Simulation summary

| Compound | Symmetry | Case | Functional | Remark | Result | expt. |
|---|---|---|---|---|---|---|
| amorphous In-Ga-Zn oxide (In:Ga:Zn = 1:3:6) | - | O atom (bonded to 1 In, 1 Ga and 2 Zn; to 1 In, 1 Ga and 1 Zn without the defect; 2.59 Å from the defect) at an O vacancy holding one H (charge -1; as H on metal; the missing O was bonded to 2 Ga and 2 Zn; nearest metals Ga at 1.3 Å, Zn at 1.8 Å, Zn at 2.0 Å, Zn at 3.1 Å and Ga at 3.6 Å) | r²SCAN | such values missed their lab check; a learned potential made the glass; metals trap two of the electrons, and in HSE06 such forms are almost never as stable as charge +1; includes a lasting rearrangement of the glass | ¹⁷O quadrupolar coupling constant C_Q -2.62 MHz; EFG asymmetry parameter η 0.63 | - |
| silicon | - | substitutional Rh dopant, charge 0, spin 1/2, about C3v symmetry, nucleus: Si with 1 Rh at 2.34 Å and 3 Si at 2.34 Å, with the most spin | HSE06 | sensitive to the k-mesh | ∫(ρ↑ − ρ↓) dV over the atom's Voronoi cell 0.238 electrons; atomic s spin population ρ_s (PAW sphere) 0.012 electrons; integrated p spin density inside the atomic PAW sphere 0.088 electrons; N_d↑ − N_d↓ in the atom's PAW sphere -0.001 electrons | - |
| clean m-ZrO2(-111) | - | Si atom (in F3Si; bonded to 3 F, and to O of the surface) of reacted SiF4 (split into F3Si (on O and Zr) and F (on Zr)), adsorption density 0.75 nm⁻² | PBEsol ΔSCF on r2SCAN+rVV10 geometries | not checked against measurements; other products may be lower | Si 2p3/2 BE shift from Si with 4 bonded F neighbors in SiF4 vapor -2.43 eV | - |
| CHCHCHCHCCH(ads) → CHCHCH(ads) + CHCCH(ads) on PtSi(011) with Si termination, axes b < a < c | - | - | harmonic transition-state theory on RPBE//rev-vdW-DF2 | - | log10 of the forward rate constant in s⁻¹ at 200 °C -3.7; log10 of the forward rate constant in s⁻¹ at 300 °C -0.8; log10 of the forward rate constant in s⁻¹ at 400 °C 1.3; log10 k_b (s⁻¹ per site, unit coverages) at 300 °C -0.3 | - |
| isolated B⁰–Se⁰ atom pair | - | head-on approach along the lowest potential curve found, at the stated c.m. energy | scalar-relativistic LDA | not checked against measurements | classical turning point at 1 eV 1.293 Å; classical turning point at 3 eV 1.254 Å; classical turning point at 10 eV 1.155 Å; classical turning point at 30 eV 0.994 Å; classical turning point at 100 eV 0.751 Å; classical turning point at 300 eV 0.538 Å | - |
| HfO2(-111) (monoclinic, hydroxylated, 2.3 terminal OH nm⁻² + 2.3 bridging OH nm⁻²) | - | C atom (in C4H12HfN2; bonded to 3 H and N; one of 4 alike) of the adsorbed product of the step O-H* + O-Hf(NMe2)3* → (O)2Hf(NMe2)2* + HNMe2 (earlier: Hf(NMe2)4 binds at O-H and loses NMe2 as HNMe2), adsorption density 0.76 nm⁻² | HSE06 ΔSCF on r2SCAN+rVV10 geometries | its lab check passed, but had no case like this; the product may have lower forms | C 1s XPS binding energy referred to the vacuum level of the surface before adsorption and calibrated to a single measured peak 290.48 eV | - |
| the third transition state in the aqueous cleavage of the Ti-N bond of Ti(OH)3-NH2 (a cluster model of the oxidised surface of a nitride of Ti) by HCl | - | 3 further explicit waters, etchant at 1 mol/L, its parts already together, a path on which the metal first binds the new group; at this point: Ti-N breaks | ωB97M-V/SMD//B3LYP-D4 | - | Wiberg bond order (WBO) of the titanium–nitrogen bond to the leaving group 0.06; IAO partial charge of the central Ti 1.31 e; charge of the departing N atom in the intrinsic atomic orbital basis -0.85 e | - |
| wurtzite GaN with Ca on 16.7% of the cation sites and Nb on 8.33% of the cation sites | - | stress-free, one quasi-random Ga36Ca8Nb4N48 cell, single domain | r2SCAN+rVV10 | - | clamped-ion piezoelectric stress constant e33 -0.83 C m⁻²; piezoelectric tensor component e33, internal-displacement contribution 1.91 C m⁻²; clamped-ion elastic constant C33 376 GPa | - |
| Mo(NtBu)2(NMe2)2 adsorbed on α-cristobalite SiO2(101) with 4.9 single silanols per nm² | - | intact molecule, surface coverage 0.61 nm^-2 | r2SCAN+rVV10 | - | deformation energy of the surface 0.33 eV; adsorbate distortion energy 0.19 eV; adsorbate-surface interaction energy relative to the deformed fragments -1.74 eV; E_ads,nl (nonlocal dispersion part of the adsorption energy) -0.59 eV | - |
| a-Si3N4 with an areal density of 4.3 per nm² for NH2 and 4.3 per nm² for NH | - | bis(tert-butylimido)bis(dimethylamido)molybdenum adsorbed on a full inhibitor layer of butanal (bound by butanal → C4H8O*; 0.9 per nm²), simulation cell cross-section 1.16 nm² | HSE06-D3(BJ)//r2SCAN+rVV10 | not checked against measurements; crowded by its periodic images; one patch of a glass that a learned potential made; the slab has a lower form | molecular adsorption energy (negative if bound) -1.33 eV | - |
| gas-phase reaction La(NEtMe)3 + H2O → La(NEtMe)2(OH) + HNEtMe | - | - | PBE0-D3(BJ)//ωB97M-V | not checked against measurements; the saddle lies below the separated products; the reactants first form a complex; the barrier from the reactants' complex may be much higher | ΔH^‡ at 298 K for one step, referenced to isolated reactants -81.2 kJ mol⁻¹ | - |
| rocksalt-structured GaN with 25% of its cation sites taken by Ca and 25% by Ti | - | fully relaxed Ga24Ca12Ti12N48 supercell, one special quasi-random structure | r2SCAN+rVV10 | - | average Bader charge of Ga 1.63 e; average Bader charge of Ti 2.06 e; average Bader charge of Ca 1.44 e; average Bader charge of N -1.69 e | - |
| the product complex of the gas-phase ligand exchange SnCl4 + Al(CH3)3 → Sn(CH3)Cl3 + Al(CH3)2Cl | - | singlet | ωB97X-D3(BJ) | - | distance between the Sn and Cl atoms whose bond is broken in the reaction 2.90 Å; Sn–Cl Mayer BO (bond cleaved in the reaction) 0.30; distance between the Al and C atoms whose bond is broken in the reaction 4.21 Å; Al–C Mayer BO (bond cleaved in the reaction) 0.00; r_Sn–C (bond formed during the reaction) 2.10 Å; MBO(Sn–C) for the bond formed during the reaction 1.10 | - |
| the gas-phase dissociative ionization e⁻ + TaCl4(NH2) → TaCl4⁺ + NH2 + 2 e⁻ | - | - | B2GP-PLYP-D3(BJ)//ωB97X-D3(BJ) | not checked against measurements | thermochemical threshold at 0 K 10.76 eV | - |
| rutile tin dioxide | #136 | - | G0W0@PBEsol on r2SCAN+rVV10 geometries | not checked against measurements | calculated band gap 3.01 eV | band gap 3.6 eV (tetragonal) |
| amorphous InGaZnO4 with a low mass density of 5.53 g cm⁻³ | - | Zn atom (bonded to 4 O; 3.87 Å from the defect) at an O vacancy holding one H (charge -1; as H on metal; the missing O was bonded to 2 In and 1 Ga; nearest metals In at 1.9 Å, Ga at 1.9 Å, In at 2.1 Å, Zn at 3.9 Å and Zn at 3.9 Å) | LAK on r2SCAN geometries | such values missed their lab check; a learned potential made the glass; metals trap two of the electrons, and in HSE06 such forms are almost never as stable as charge +1 | C_Q (e²qQ/h) of ⁶⁷Zn 24.6 MHz | - |